First-principles data

formula; space group; functional; result
NiCuAlIn intermetallic; I4/mmm, no. 139; r2SCAN; electronic DOS in a window of about ±0.4 eV centered on the Fermi energy 0.239 states/eV per atom
Nb5CrGa2; P-4m2; vdW-DF; "electronic DOS in a window of about ±0.4 eV centered on the Fermi energy 1.086 states/eV per atom; spin polarisation of the electronic states near the Fermi level -16.57 %; maximum spin magnetic moment on a single atom 1.677 μB"
ordered Hf0.8Zr0.2N; I4/mmm, no. 139; LDA; electronic DOS in a window of about ±0.4 eV centered on the Fermi energy 0.293 states/eV per atom
HfZrTi2Si8 (hafnium zirconium titanium silicide); Cm, no. 8; LDA; electronic DOS in a window of about ±0.4 eV centered on the Fermi energy 0.291 states/eV per atom